monoclinic Ni₂Pt₂GeSi₃ in Pm, +0.8% uniaxial strain along [010] by RPBE (remark: doubtful: the k-mesh, or the interpolation on it, may be too coarse) -> density of electronic states g(E) within roughly 0.2 eV on either side of the Fermi level 0.304 states/eV per atom
trigonal Ti₂NbCu₃ in P3m1, at 15 GPa by PBE -> density of electronic states g(E) within roughly 0.2 eV on either side of the Fermi level 0.962 states/eV per atom
LaZnSn in Ima2 by revPBE -> density of electronic states g(E) within roughly 0.2 eV on either side of the Fermi level 0.563 states/eV per atom
cubic LaPbAlNbO₆ in F4̄3m, +1% biaxial strain in the (111) plane by PBE -> density of electronic states g(E) within roughly 0.2 eV on either side of the Fermi level 0.539 states/eV per atom, energy difference ΔE with respect to the unstrained lattice 1.351 meV/atom, mean in-plane stress σ∥ (positive = tensile) 1.951 GPa
VTaCSi in R3m, at 10 GPa by LAK -> density of electronic states g(E) within roughly 0.2 eV on either side of the Fermi level 0.875 states/eV per atom, average band velocity magnitude at EF 3.512 10⁵ m/s
orthorhombic RuNb₂WC₄ in Pmm2 by SCAN -> density of electronic states g(E) within roughly 0.2 eV on either side of the Fermi level 0.369 states/eV per atom
TiHfRu2N2 in P4mm by LDA -> density of electronic states g(E) within roughly 0.2 eV on either side of the Fermi level 1.174 states/eV per atom
cubic Cr₃PtN in Pm3̄m, +1.2% biaxial strain in the (111) plane by PBEsol -> density of electronic states g(E) within roughly 0.2 eV on either side of the Fermi level 1.353 states/eV per atom, spin polarisation of the electronic states near the Fermi level 5.75 %, max. atomic spin moment ms 0.382 μB, energy difference ΔE with respect to the unstrained lattice 5.010 meV/atom, mean in-plane stress σ∥ (positive = tensile) 6.154 GPa
orthorhombic ReAg in Cmmm by r2SCAN -> density of electronic states g(E) within roughly 0.2 eV on either side of the Fermi level 0.762 states/eV per atom, average band velocity magnitude at EF 5.478 10⁵ m/s
orthorhombic PdCd₇ in Pmm2 by PBEsol -> density of electronic states g(E) within roughly 0.2 eV on either side of the Fermi level 0.256 states/eV per atom
hexagonal ReO₃ in P6₃22, -1.5% biaxial strain in the (0001) plane by PBEsol -> density of electronic states g(E) within roughly 0.2 eV on either side of the Fermi level 0.219 states/eV per atom, energy difference ΔE with respect to the unstrained lattice 4.792 meV/atom, mean in-plane stress σ∥ (positive = tensile) -4.559 GPa
rhombohedral ordered Cd₀.₅Zn₀.₅Se in R3̄m by LDA (remark: doubtful) -> density of electronic states g(E) within roughly 0.2 eV on either side of the Fermi level 0.218 states/eV per atom
AlSb in Cmcm by PBE -> density of electronic states g(E) within roughly 0.2 eV on either side of the Fermi level 0.402 states/eV per atom
HfAu2 in I4/mmm by LDA -> density of electronic states g(E) within roughly 0.2 eV on either side of the Fermi level 0.520 states/eV per atom, average band velocity magnitude at EF 3.076 10⁵ m/s
trigonal GaAlNAs in P3m1 by vdW-DF-cx -> density of electronic states g(E) within roughly 0.2 eV on either side of the Fermi level 0.136 states/eV per atom
rhombohedral PbSnSbBi in R3m, on the lattice of PbSnAsBi by revPBE -> density of electronic states g(E) within roughly 0.2 eV on either side of the Fermi level 0.535 states/eV per atom, average band velocity magnitude at EF 5.606 10⁵ m/s
tetragonal HgCdSeTe in P4/mmm by r2SCAN -> density of electronic states g(E) within roughly 0.2 eV on either side of the Fermi level 0.319 states/eV per atom
tetragonal NbRu₂Mo in P4mm by r2SCAN -> density of electronic states g(E) within roughly 0.2 eV on either side of the Fermi level 1.062 states/eV per atom, average band velocity magnitude at EF 2.999 10⁵ m/s
trigonal MoNb₂N₃ in P3̄m1 by LAK -> density of electronic states g(E) within roughly 0.2 eV on either side of the Fermi level 0.527 states/eV per atom
cubic Ni₄N in Pm3̄m by PBE -> density of electronic states g(E) within roughly 0.2 eV on either side of the Fermi level 1.593 states/eV per atom, spin polarisation of the electronic states near the Fermi level -49.01 %, max. atomic spin moment ms 0.671 μB, energy difference ΔE with respect to the P4̄3m phase -107.4 meV/atom
rhombohedral LuLaPCl in R3m, on the lattice of LuYPCl by LAK -> density of electronic states g(E) within roughly 0.2 eV on either side of the Fermi level 0.392 states/eV per atom, average band velocity magnitude at EF 5.832 10⁵ m/s
tetragonal NbTiN₂ in P4/mmm, +1% biaxial strain in the (100) plane by PBEsol -> density of electronic states g(E) within roughly 0.2 eV on either side of the Fermi level 0.449 states/eV per atom, average band velocity magnitude at EF 7.963 10⁵ m/s, energy difference ΔE with respect to the unstrained lattice 3.239 meV/atom, mean in-plane stress σ∥ (positive = tensile) 5.994 GPa
monoclinic AlSn in C2/m by PBE -> density of electronic states g(E) within roughly 0.2 eV on either side of the Fermi level 0.537 states/eV per atom
orthorhombic AgCo in Pmmn, on the lattice of AgAl by PBEsol -> density of electronic states g(E) within roughly 0.2 eV on either side of the Fermi level 1.232 states/eV per atom, average band velocity magnitude at EF 2.503 10⁵ m/s, spin polarisation of the electronic states near the Fermi level -75.22 %, max. atomic spin moment ms 1.845 μB